substitutional defect Zn_Ga in an unsupported GaS sheet one monolayer thick | HSE06 (remark: not checked against measurements) | formation energy when neutral (from hcp Zn and solid Ga): 1.03 eV